We ran GGA-PBEsol on NaAlAsH [P63mc] and found that its elastic stiffness constant C33 is 41.54 GPa, its elastic stiffness constant C44 is 20.27 GPa, its Voigt-Reuss-Hill Poisson ratio ν_VRH is 0.223, its polycrystalline longitudinal elastic wave velocity vl is 4.996 km/s, its transverse wave speed cT in a polycrystalline solid is 2.983 km/s and its Debye temperature from elastic wave velocities is 372.0 K.
We ran rev-vdW-DF2 on HfZr3F8 [R3m] and found that its electron effective mass m* is 1.00 mₑ.